## P4S3Br2 (Cm, No. 8)
r2SCAN+D4 results
computed direct gap E_g^dir: 2.21 eV

## K2Fe2MoO5 (C2, No. 5)
r2SCAN+U results
maximum magnetic moment on an individual atom: 4.01 Bohr magnetons
saturation magnetization: 0.47 T
E(lowest non-FM order) − E(FM): -17 meV per magnetic atom

## K2CuMnCl6 (Pbam, No. 55)
r2SCAN+rVV10 results
maximum magnetic moment on an individual atom: 4.22 Bohr magnetons
saturation magnetization: 0.20 T
E(lowest non-FM order) − E(FM): 11 meV per magnetic atom

## ScTiN2 (I4_1/amd, No. 141)
PBE results
ΔE_f: -1.8 eV/atom